{"formula": "Pd4La2Si3P", "sg": "P4mm, #99", "xc": "DFT (r2SCAN)", "electric field gradient (EFG) V_zz at phosphorus nuclei [×10²¹ V/m²]": 3.97, "η of the EFG at P": 0.00}
{"formula": "Ag2PSe4", "sg": "Cmcm, #63", "xc": "DFT (r2SCAN)", "bulk elastic modulus [GPa]": 34}
{"formula": "WLa2O6", "sg": "P2_1/c, #14", "xc": "hybrid DFT (HSE06)", "computed smallest direct gap [eV]": 4.73, "computed SOC-corrected band gap [eV]": 4.54, "computed SOC-corrected minimum direct gap [eV]": 4.68}
{"formula": "SnCuLa", "sg": "P6_3/mmc, #194", "xc": "DFT (r2SCAN)", "shear modulus μ [GPa]": 43.3, "Young's modulus E [GPa]": 108, "negative ratio of transverse to axial strain": 0.25, "density [g/cm^3]": 7.06, "bulk modulus B [GPa]": 68.5, "universal anisotropy index (5G_V/G_R + K_V/K_R − 6)": 0.27}
{"formula": "Sn5Ga2In5", "sg": "C2/m, #12", "xc": "DFT (r2SCAN)", "resistivity × MFP, worst axis [×10⁻¹⁶ Ω m²]": 12.6}
{"formula": "ThH2S", "sg": "Pmmn, #59", "xc": "DFT (r2SCAN)", "mean atomic volume [Å³ per atom]": 14.3}
{"formula": "CdSrPF", "sg": "P4/nmm, #129", "xc": "r2SCAN with spin–orbit coupling", "VB spin splitting [meV]": 0.00, "spin-splitting coefficient α_VB [eV Å]": 0.00, "CB spin splitting [meV]": 0.00, "conduction-band spin-splitting coefficient α [eV Å]": 0.00}
{"formula": "Al2Ga7", "sg": "P-31m, #162", "xc": "DFT (r2SCAN)", "plasma energy ħω_p [eV]": 10.82, "rms band velocity at the Fermi level [×10⁵ m/s]": 14.4, "bulk resistivity × electron mean free path [×10⁻¹⁶ Ω m²]": 6.31, "lowest plasma frequency ω_p [eV]": 10.80, "ω_p,max [eV]": 10.84, "resistivity–mean free path product along the best axis [×10⁻¹⁶ Ω m²]": 6.30}
{"formula": "PtIr2Mg3La3", "sg": "P-62m, #189", "xc": "DFT (r2SCAN)", "width of the energy range where the principal components of Re ε differ in sign [eV]": 0.00, "mean interband ε″ (800–2500 nm)": 48}
{"formula": "RhSrBa3O6", "sg": "R-3c, #167", "xc": "DFT (r2SCAN)", "Ba 5p orbital occupancy per atom": 5.9, "band center ε_5p − E_VBM of occupied Ba states [eV]": -11.71, "Rh 4d orbital occupancy per atom": 7.0, "band center ε_4d − E_VBM of occupied Rh states [eV]": -3.24, "O 2p orbital occupancy per atom": 5.2, "band center ε_2p − E_VBM of occupied O states [eV]": -2.51}
{"formula": "V2Sr3S8", "sg": "R-3m, #166", "xc": "DFT (r2SCAN)", "in-plane (ab) electron effective mass [m₀]": 2.1, "electron effective mass along [001] [m₀]": 2.7}
{"formula": "orthorhombic CdCs2I4", "xc": "r2SCAN+rVV10", "electric field gradient (EFG) V_zz at cadmium nuclei [×10²¹ V/m²]": -1.80, "η of the EFG at Cd": 0.79}